intermetallic Ba2Zn [I4/mmm] by r2SCAN+rVV10 => calculated energy gap 0.00 eV